ZrSnSTeSe₂, two-dimensional crystal
functional: SevenNet-l3i5 (machine-learned potential)
mixing enthalpy ΔH_mix with respect to ZrSnSSe₃ and ZrSnSTe₃ in the same 2D structure: -18.15 meV atom⁻¹